DFT results

- C28H24O4 (P-1): r2SCAN + SOC spin splitting of the valence band 0.00 meV, spin-splitting parameter α of the valence band 0.00 eV Å, energy separation of the spin-split conduction bands 0.00 meV, SOC-induced spin-splitting parameter α (conduction band) 0.00 eV Å
- Zr3Rh2Sn3 (P-62m, #189): r2SCAN meta-GGA plasma frequency ω_p 3.28 eV, √⟨v_F²⟩ 3.78 ×10⁵ m/s, ρ·λ 18.9 ×10⁻¹⁶ Ω m², smallest principal plasma frequency 2.79 eV, max. plasma freq. 4.09 eV, resistivity–mean free path product along the best axis 12.7 ×10⁻¹⁶ Ω m²